DFT results

Within r2SCAN, Co1 Fe1 Sc1 Ti1 in #216 is found to have a net magnetic moment μ of 0.00 μB/atom.

Within r2SCAN+U, Bi2 Fe1 O8 Sb1 in #65 is found to have a net magnetic moment μ of 0.35 μB/atom.

Within r2SCAN, CrRhAs in P-62m is found to have a net magnetic moment μ of 0.00 μB/atom.

Ca1 La2 Sr1 in #160 was studied in r2SCAN, where its net magnetic moment μ equals 0.06 μB/atom.

Within r2SCAN+rVV10, Cl2 Gd1 in #160 is found to have a net magnetic moment μ of 2.67 μB/atom.

Within r2SCAN+rVV10, C4H6EuN3O7 in P3221 is found to have a net magnetic moment μ of 0.10 μB/atom.

Within r2SCAN+rVV10, Am1 Na2 Se3 in #12 is found to have a net magnetic moment μ of 0.83 μB/atom.

Fe6 Si1 Sn1 in #123 was studied in r2SCAN, where its net magnetic moment μ equals 1.89 μB/atom.